| Compound | Symmetry | System | measured | Method | Remark | Net magnetic moment [μB per atom] |
|---|---|---|---|---|---|---|
| BaVO₂ | R-3m, No. 166 | - | - | MS-B86bl | not the ground state | 0.7 |
| PdMnO₂ | R-3m, No. 166 | on the lattice of PdCoO2 | - | r2SCAN | - | 0.8 |
| iron monoboride (FeB) | Cmcm, No. 63 | +2.4% biaxial strain in the (001) plane | unstrained FeB (FeB type, Pnma): saturation moment per atom 0.56 μB (bulk magnetic measurements) | r2SCAN | - | 1.0 |
| VRuF₆ | R-3, No. 148 | - | - | AM05 | - | 0.1 |
| Ba2CoSn | R3m | - | - | PBEsol | - | 0.2 |
| FePd₂Cu | P4/mmm, No. 123 | +1.5% uniaxial strain along [001] | - | r2SCAN+rVV10 | - | 0.9 |
| MgVO3 | Cmcm | +0.8% biaxial strain in the (100) plane | - | PBEsol+U | - | 0.2 |
| MnAg₂AuS₄ | I-42m, No. 121 | +1% biaxial strain in the (001) plane | - | HSE06 | - | 0.3 |
| CdHg2Mn2O5 | R3m | on the lattice of CdHg2Zn2O5 | - | LDA | - | 0.9 |
| K₃MgCoBiO₆ | C2, No. 5 | - | - | PBEsol | - | 0.3 |
| Co2Ag3 | R-3m | - | - | HSE06 | doubtful: it relaxed to a cell whose proportions differ from the given one's by over 8% | 0.8 |
| Ca3VO4 | Cmmm | - | - | r2SCAN | not the ground state | 0.4 |